Computed values

According to r2SCAN with HSE06 band edges, antisite Ti on the Mg sublattice (TiMg) in pseudobrookite-type MgTi₂O₅ (remark: further charges may be stable) has a number of unpaired spins in charge state +2 of 0.00 and a number of unpaired spins in charge state +1 of 1. At the r2SCAN with HSE06 band edges level, a Li-on-Sr substitution (LiSr) in orthorhombic BaSr₂O₃ [Immm] (optimal growth conditions for forming the defect) (remark: further charges may be stable) shows a formation energy E_f of the defect with charge +1 for a Fermi level at the top of the valence band of 2.05 eV, a formation energy E_f of the defect with charge 0 for a Fermi level at the top of the valence band of 1.73 eV and a formation energy E_f of the defect with charge -1 for a Fermi level at the top of the valence band of 2.24 eV. At the r²SCAN level, the (10-10) surface of hexagonal SrAlSi [P-6m2] (outermost layer a half layer of Sr, subsurface Si) shows a work function φ of 2.67 eV. According to r2SCAN with HSE06 band edges, a Ga-on-Si substitution (GaSi) in orthorhombic Ba₂AgSi₃ [Fddd] (Wyck. 32h, x/a = 0.11, y/b = 0.3, z/c = 0.88, allowed chemical potentials that minimize the defect's E_f) has a formation energy E_f of the defect with charge 0 for a Fermi level at the top of the valence band of 0.40 eV and a formation energy E_f of the defect with charge -1 for a Fermi level at the top of the valence band of 0.46 eV. At the HSE level, the (100) surface of triclinic Ag₃FeF₈ [P1] (outermost layer F, subsurface 3 F, from the bulk band edges) shows a VBM depth below vacuum of 9.68 eV. According to r²SCAN, the (100) surface of orthorhombic Sc₂SbSe [Pnma] (outermost layer SbSe, subsurface Sc) has an azimuthally averaged tensile surface stress of 0.7 N/m. According to r²SCAN, the (001) surface of orthorhombic Ta₂S [Pbcm] (outermost layer a half layer of S, subsurface Ta) has a work function φ of 4.53 eV. At the r²SCAN level, the (10-10) surface of ScCo6Ge4 [P-6m2] (ending in half a plane of Sc over Co) shows a work function φ of 3.86 eV.